Computed values

At the PBE level, a (101) slab of MnSn₂ (I4/mcm, #140) (8.2 Å thick film) shows a density of states within about 0.2 eV of the Fermi level of 0.641 states/eV per atom, a spin polarisation near the Fermi level of -22.37 % and a largest spin moment on one atom of 3.307 μB.